DFT results

crystal, symmetry, case, theory, work function [eV]
tetragonal LaPd2Sb2 (100), P4/nmm, 9.3 Å film, DFT-r2SCAN, 4.20